First-principles data

LDA on r2SCAN+rVV10 geometries run on free-standing ZrO2 slab (parent phase: polar orthorhombic Pca21, orientation: (100), cation layers: 6), c-axis polarization, 1 HF added to each side of the slab, in-plane cell area 26 Å² (remark: not checked against measurements) finished: surface energy (mean of both faces, relative to the crystal and free HF at 0 K) = 0.0 J/m², energy relative to the bulk monoclinic (P21/c) phase and free HF at 0 K = 52.3 meV per cation, energy of the crystal that it was cut from relative to the bulk monoclinic (P21/c) phase = 40.1 meV per cation, energy change from the bare film (per HF taken up, negative if favorable) = -2.717 eV
r2SCAN+rVV10 run on substrate-free HfO2 film 6 cation layers thick, cut parallel to the (100) plane of the antipolar Pbca crystal, indexed to lattice parameters 10.0, 5.2 and 5.0 Å, peroxo groups on both faces, from 1 added O per 26 Å² cell on each (remark: not checked against measurements) finished: surface energy (mean of both faces, relative to the crystal and free O2 at 0 K) = 2.4 J/m², energy relative to the bulk monoclinic (P21/c) phase and free O2 at 0 K = 679.0 meV per cation, energy of the crystal that it was cut from relative to the bulk monoclinic (P21/c) phase = 24.0 meV per cation, energy change from the bare film (per O added as a peroxide, taking up O2, negative if favorable) = 0.039 eV, magnitude of the difference between its faces' vacuum levels = 0.00 eV, change in ionisation energy from the bare film (from the bulk band edge, mean of both faces) = -0.04 eV
r2SCAN on r2SCAN+rVV10 geometries run on t-Hf0.5Zr0.5O2 (001) slab in vacuum (P42/nmc, 6 cation layers), planes indexed in a 3.6 × 3.6 × 5.2 Å lattice, alternating hafnium and zirconium planes, NH replacing oxygen at 1 site(s) per 26 Å² on each face (remark: not checked against measurements) finished: surface energy (mean of both faces, relative to the crystal and free NH3 and H2O at 0 K) = 2.1 J/m², energy relative to the bulk monoclinic (P21/c) phase and free NH3 and H2O at 0 K = 672.9 meV per cation, energy of the crystal that it was cut from relative to the bulk monoclinic (P21/c) phase = 113.7 meV per cation, energy change from the bare film (per O replaced by NH, taking up NH3 and giving off H2O, negative if favorable) = 1.072 eV
r2SCAN on r2SCAN+rVV10 geometries run on a free-standing (101) film of 6 cation layers cut from rutile (P42/mnm) TiO2, 2×1 cell, with 2 × (O replaced by NH) on each face per 50 Å² cell (remark: not checked against measurements) finished: surface energy (mean of both faces, relative to the crystal and free NH3 and H2O at 0 K) = 1.6 J/m², energy change from the bare film (per O replaced by NH, taking up NH3 and giving off H2O, negative if favorable) = 0.499 eV
r2SCAN+rVV10//rev-vdW-DF2 run on PtSi (110) (Pnma), outer planes as cut: Si/Si/Pt2/Si at depths of 0.0/0.4/1.0/1.5 Å, axes: 5.7 × 3.6 × 6.0 Å (remark: not checked against measurements) finished: surface energy (at mid-range chemical potentials) = 1.8 J/m²